| Crystal | Symmetry | Functional | Remark | Formation energy referenced to the Pm phases of Ga5AlP3As3 and Ga5AlN3As3 [meV/atom] |
|---|---|---|---|---|
| Ga5AlPN2As3 | Pm | SCAN | doubtful: it includes the strain energy of another functional's geometry | 72.39 |